At the revM11 level, O5VY2 [No. 15] shows a calculated E_LUMO − E_HOMO of 9.426 eV and a highest spin magnetic moment among all atomic sites of 0.923 Bohr magnetons. At the DFT-HSE06 level, NbTa3W5 [No. 44] shows a near-Fermi-level density of states (DOS, window half-width ≈ 0.4 eV) of 0.573 states/eV per atom and a Nb4W5–Ta4W5 mixing energy (I4/mmm endmembers as reference) of 0.166 meV per atom. According to DFT-HSE06, a HLiPd(110) slab [No. 123] (15.6-Å-thick slab) has a WF of 3.36 eV. At the DFT-HSE06 level, Cs3S2Se2Ta [No. 42] shows a calculated bandgap energy of 3.41 eV. According to HSE06+D3(BJ), a sheet of AgI3Pb [No. 36] (1L) has an ionization potential (IP) of 6.91 eV. At the HSEsol level, a (110) film of Mo4Nb4W3 (about 9 Å thick, orientation given in the ordered crystal's axes, with tantalum in place of the outermost tungsten) shows a WF of 4.33 eV. At the DFT-r2SCAN level, a lutetium dopant on a scandium site (Lu(Sc)) (next to 1 Fe, 6 Sc and 7 Zn) in FeSc6Zn5 [No. 12] (1 out of 12) shows a near-Fermi-level density of states (DOS, window half-width ≈ 0.4 eV) of 0.609 states/eV per atom. At the rVV10 level, MnS2 [No. 164] shows an atomic orbital magnetic moment (most magnetic element) of 0.002 Bohr magnetons. According to PET-OMAD-S (machine-learned potential), CuRh5 [No. 123] has an average volume per atom of 13.2 Å³ per atom. At the PBEsol+D3(BJ) level, a tellurium dopant on an arsenic site (Te(As)) in As2Cs2Ge [No. 72] (1 out of 12) shows a calculated largest gap near EF of 0.450 eV and a calculated E_LUMO − E_HOMO of 0.117 eV. At the DFT-HSE06 level, Ga substituting for In in Ca8PtIn2 [P-1] (1 in 6) shows a near-Fermi-level density of states (DOS, window half-width ≈ 0.4 eV) of 0.569 states/eV per atom. According to r²SCAN+SOC, a B2 CdLu(110) slab (10.2-Å-thick slab) has a near-Fermi-level density of states (DOS, window half-width ≈ 0.2 eV) of 1.009 states/eV per atom. At the DFT-PBEsol level, the (101) surface of Nb4WSi3 [I4/mcm] (9.0 Å film) shows a specific surface energy of 2.55 J m-2. At the MACE-MPA-0 (machine-learned potential) level, CoIr5La2Rh4 [No. 71] shows an enthalpy of formation of -0.31 eV/atom. At the PBEsol+DMFT level, neutral interstitial xenon (Xe(i)) in F8NiY2 [No. 12] (cell size N_atoms = 33) shows a largest persistent d-electron local moment in the paramagnet of 1.926 Bohr magnetons and a max. d-shell μ_inst of 1.945 Bohr magnetons. According to DFT-PBEsol, Mg2Pd3Sb [No. 164] has an enthalpy of formation of -0.65 eV/atom. According to DFT-r2SCAN, a neutral arsenic-on-indium antisite defect (As(In)) (site 3 of 4) in Al2AsIn4N5 [No. 8] (cell size N_atoms = 36) has a near-Fermi-level density of states (DOS, window half-width ≈ 0.4 eV) of 0.078 states/eV per atom. According to DFT-PBEsol, Sc3AlO [Pmmm] has a calculated bandgap energy of 0.00 eV. At the DFT-r2SCAN level, BaPdS2 [No. 63] shows a shear modulus (VRH average) of 18.94 GPa, an E_VRH of 49.93 GPa, a ν_VRH of 0.318, a longitudinal wave velocity of the polycrystalline aggregate of 3.785 km/s, an aggregate shear-wave velocity VS of 1.956 km/s and a θD from the mean sound velocity of 220.6 K. At the DFT-HSE06 level, the (11-20) surface of In3AlAs4 [P3m1] (4.2 Å film) shows a conduction band minimum below the vacuum level of 3.33 eV. According to PET-OMat-S (machine-learned potential), the (110) surface of MgHfPt2Bi2 [I-42d] (9.1 Å film) has a specific surface energy of 0.93 J m-2. According to MACE-MPA-0+D3(BJ) (machine-learned potential), neutral interstitial oxygen (O(i)) in AlBNP [No. 160] (64-atom supercell, elemental reference states) has a ΔEf of -2.16 eV. According to HSE06+D3, a sheet of PtSe4Ti [No. 12] (1L) has a calculated bandgap energy of 1.19 eV. According to DFT-r2SCAN, rock-salt LaSe has a near-Fermi-level density of states (DOS, window half-width ≈ 0.4 eV) of 0.551 states/eV per atom and an ω_max(Γ) of the simulation cell of 180.2 cm-1. According to PET-OMat-S (machine-learned potential), GaIn3Pt2 [No. 224] has an enthalpy of formation of -0.47 eV/atom. At the DFT-r2SCAN level, La3MoO6 [No. 148] (remark: not the ground state) shows a highest spin magnetic moment among all atomic sites of 2.014 Bohr magnetons. According to SevenNet-0 (machine-learned potential), an orthorhombic FeS2(100) slab (6.6-Å-thick slab) has a specific surface energy of 1.69 J m-2. According to rVV10, a sheet of SiBiTe3 [R-3] (3 layers) has a direction-averaged hole mass mh (harmonic mean) of 0.547 mₑ. At the DFT-r2SCAN level, CaYAl2Si2 [C2/m] shows a θD from the mean sound velocity of 485.3 K. At the DFT-r2SCAN level, Cl6PoRb2 [No. 87] shows an electron band mass of 0.75 mₑ. At the PET-OMAD-S (machine-learned potential) level, Ir2MgTa [No. 123] shows an enthalpy of formation of -0.53 eV/atom. According to DFT-HSE06, the (001) surface of EuGa [C2/m] (5.2 Å film) has a near-Fermi-level density of states (DOS, window half-width ≈ 0.2 eV) of 0.626 states/eV per atom, a spin polarisation of the electronic states near the Fermi level of -25.72 % and a highest spin magnetic moment among all atomic sites of 7.070 Bohr magnetons.